Computed values

Q: What does r2SCAN on HSE06 geometries give for Al on Ga's site next to a vacancy of Ga in wurtzite GaN (P63mc) (charge 0, spin 3/2, about Cs symmetry, nucleus: N with 3 Ga at 1.91 to 1.92 Å, 3.49 Å from the atom with the most spin)?
A: The quadrupole coupling eQVzz/h of ¹⁴N is 2.80 MHz and the net spin on the atom (in its Voronoi cell) is 0.659 electrons.

Q: What does r2SCAN on HSE06 geometries give for Mg_{Al} in aluminium nitride (charge 0, spin 1/2, about C3v symmetry, nucleus: N with 3 Al at 1.84 to 1.88 Å and 1 Mg at 1.99 Å, 3.33 Å from the atom with the most spin, mean of 3 alike) (remark: the sign means little, as η is near 1)?
A: The quadrupole coupling eQVzz/h of ¹⁴N is -0.56 MHz.

Task: estimate the r2SCAN on HSE06 geometries result for Ge_{N} in beta-trisilicon tetranitride (P6₃/m) (charge 0, spin 1/2, on the N site with 3 Si at a mean 1.73 Å, about C3h symmetry, nucleus: N with 3 Si at 1.76 Å, 2.84 Å from the atom with the most spin, mean of 2 alike) (remark: this charge is never the stable one).
Answer: quadrupole coupling eQVzz/h of ¹⁴N -2.27 MHz and net spin on the atom (in its Voronoi cell) 0.102 electrons

Task: estimate the r2SCAN on HSE06 geometries result for the N_{O}-N_{O} complex in bixbyite diindium trioxide (Ia3̄) (charge +3, spin 1/2, about C1 symmetry, nucleus: N with 1 N at 1.18 Å and 2 In at 2.34 to 2.45 Å, part of the defect, 1.18 Å from the atom with the most spin).
Answer: quadrupole coupling eQVzz/h of ¹⁴N 4.88 MHz and net spin on the atom (in its Voronoi cell) 0.402 electrons

Task: estimate the r2SCAN on HSE06 geometries result for the V_{Si}-V_{O} complex in disilicon dinitride oxide (Cmc2₁) (charge 0, spin 1, about C1 symmetry, nucleus: N with 2 Si at 1.65 to 1.66 Å, 3.04 Å from the atom with the most spin) (remark: the ground state is unsure).
Answer: quadrupole coupling eQVzz/h of ¹⁴N -1.89 MHz and net spin on the atom (in its Voronoi cell) 0.241 electrons

Q: What does r2SCAN on HSE06 geometries give for the Hᵢ-V_{B} complex in hexagonal boron nitride (at the measured lattice, charge -1, spin 1/2, about C2v symmetry, nucleus: N with 3 B at 1.43 to 1.47 Å, 2.45 Å from the atom with the most spin, mean of 2 alike)?
A: The quadrupole coupling eQVzz/h of ¹⁴N is 0.03 MHz and the net spin on the atom (in its Voronoi cell) is 0.022 electrons.

Q: What does DFT-HSE06 give for interstitial H next to interstitial N in monoclinic HfO2 (P21/c) (charge -1, spin 1/2, about C1 symmetry, nucleus: N with 1 H at 1.01 Å and 3 Hf at 2.21 to 2.32 Å, part of the defect and with the most spin) (remark: this charge is never the stable one; the sign means little, as η is near 1)?
A: The quadrupole coupling eQVzz/h of ¹⁴N is -2.92 MHz and the field-gradient asymmetry η is 0.97.